r2SCAN meta-GGA gives the (02-27) face of rhombohedral Sr3Sc4O9 (R3) a surface energy of 1.19 J/m². r2SCAN meta-GGA predicts that the (1 0 0) face of monoclinic LaSbS3 (P2_1/c) has a surface energy of 0.06 J/m². r2SCAN meta-GGA predicts that the dilute limit of Be doping in orthorhombic Nb3N (Pnma) has a heat of solution of Be on N's site of 1.99 eV, a heat of solution of Be on N's site at saturation of 2.57 eV and a change of volume by one atom of Be on N's site of 4.7 Å³. BEEF-vdW predicts that FeSn2 (I4/mcm) has a formation energy of 0.05 eV per atom. r2SCAN meta-GGA gives the (11-20) face of wurtzite magnesium selenide (P6_3mc) a surface energy of 0.51 J/m². r2SCAN meta-GGA predicts that the (001) surface of HfMoN (P4/nmm) (remark: on (001), next to Hf and N) has a barrier to splitting adsorbed H2 in r2SCAN of 0.74 eV, a barrier to splitting gaseous H2 in r2SCAN of 0.564 eV, an energy of H2's fragments side by side in r2SCAN of 0.49 eV and a transition-state energy for splitting H2 in r2SCAN of 0.56 eV. HSE06 hybrid DFT gives trigonal Bi2NiO6 (P321) a calculated least direct gap of 0.58 eV. HSE06 hybrid DFT gives orthorhombic ErAlGeO5 (Pbam) (remark: 4f levels left out) a calculated least direct gap of 5.93 eV and a calculated band gap with spin-orbit coupling of 5.92 eV. r2SCAN meta-GGA predicts that cubic CaCu3Co4O12 (Im-3) has a bulk modulus of 231 GPa. r2SCAN+rVV10 gives the (0 1 1) face of monoclinic CsAsSe2 (P2_1/c) a surface energy of 0.27 J/m². r2SCAN meta-GGA predicts that CdAsP (I212121) has an energy of the cheapest swap of two unlike atoms of 2.50 eV. revTPSS predicts that hexagonal TaNi6Al (P6_3/mmc) has a volume of 11.3 Å³ per atom. r2SCAN meta-GGA predicts that the (1 1 0) face of tetragonal Ag2HgSiS4 (I-42m) has a surface energy of 0.39 J/m². r2SCAN+rVV10 gives rhombohedral Sr3(AsO4)2 (strontium arsenate) (R-3m) a volume of 13.7 Å³ per atom. r2SCAN meta-GGA gives interstitial H in Fe4Pt (I4/m) a binding energy of one added H atom of -0.40 eV, a volume that one added H atom takes up of 2.5 Å³, a change of the cell's net moment with one H atom added of -0.36 μB and a net moment lost on adding one H atom of 0.36 μB. r2SCAN meta-GGA predicts that monoclinic Co5Pt2 (C2/m) has a formation energy of -0.07 eV per atom. vdW-DF-cx predicts that tetragonal ZrMoO4 (I4_1/amd) has a largest atomic moment of 1.16 μB, a magnetisation of 0.00 T and a lead of parallel spins over the best other order of -17 meV per magnetic atom. r2SCAN meta-GGA predicts that hexagonal Ti3Al3C5 (P6_3/mmc) has a formation energy of -0.59 eV per atom. r2SCAN meta-GGA predicts that the (3 3 1) face of cubic gallium nitride (remark: may be polar) has a surface energy of 2.64 J/m². r2SCAN+rVV10 predicts that monoclinic Cu2CdGeTe2Se2 (C2) has a density of 5.92 g/cm³, an energy above competing phases of 21 meV/atom and a cohesive energy of 3.29 eV/atom. r2SCAN meta-GGA predicts that Ho3Fe2Ni7 (R-3m) has a volume of 14.3 Å³ per atom. r2SCAN+rVV10, averaged at 300 K predicts that monoclinic lanthanum tantalate (P2_1/c) has a mean hole mass of 3.19 mₑ. r2SCAN+rVV10 gives the (0 1 2) face of monoclinic RbSbS3 (P2_1) a surface energy of 0.33 J/m². r2SCAN+rVV10 gives the (100) surface of LiSbF6 (Fm-3m) a semilocal electron affinity of 4.82 eV and a semilocal ionisation energy of 10.91 eV.